DFT results

formula  method  shortest distance across the interface [Å]  interfacial dipole energy [eV]
Im-3m Li(110) on Ia-3 Lu2O3(110)  r2SCAN+rVV10  1.89  2.01
film of Au (111) on HfO2 (011) (Pbca)  r2SCAN+rVV10  2.21  0.48
P42/mnm IrO2(100) on Pbcn AlTaO4(010)  r2SCAN+rVV10  1.80  0.78
P63/m Nb3S4(10-10) on Pa-3 PtP2(110)  r2SCAN+rVV10  2.16  -1.45
film of Ti3Ge (110) on AlN (10-10)  r2SCAN+rVV10  2.01  0.43
P4/mbm V3B2(100) on Fm-3m KBr(100)  r2SCAN+rVV10  2.54  1.71
film of Nb2GaC (0001) on AlInP2 (112) [zincblende (110)]  r2SCAN+rVV10  2.47  0.52
film of NiSi2 (110) on RbCaF3 (110)  r2SCAN+rVV10  1.73  1.10
film of Sn (110) on Ag2SiO3 (011)  r2SCAN+rVV10  2.05  0.01
film of NbTe2 (20-1) on SnS2 (0001)  r2SCAN+rVV10  3.71  -0.22
film of PdHg (110) on CuGaSe2 (103)  r2SCAN+rVV10  2.47  -0.91
film of Cu3Au (100) on InGaN2 (010) [wurtzite (10-10)]  r2SCAN+rVV10  1.94  0.07
film of Os (10-10) on Ba3TiS5 (001)  r2SCAN+rVV10  2.35  0.64
film of Ga (001) on WO3 (001)  r2SCAN+rVV10  1.94  -1.91
film of ZrPtGe (101) on GaGeTe (0001)  r2SCAN+rVV10  2.93  -0.35
film of Pd2Si (10-10) on CrSBr (001)  r2SCAN+rVV10  2.69  -0.74